At the r²SCAN+U level, FeLiSi2O6 clinopyroxene (P21/c) shows a NN Si–O separation of 1.60 Å, a NN Fe–O separation of 1.92 Å and a NN Li–O separation of 2.03 Å.

At the r2SCAN level, ZnRh2Zr (P4/mmm) shows a NN Rh–Zn separation of 2.72 Å and a NN Zr–Rh separation of 2.72 Å.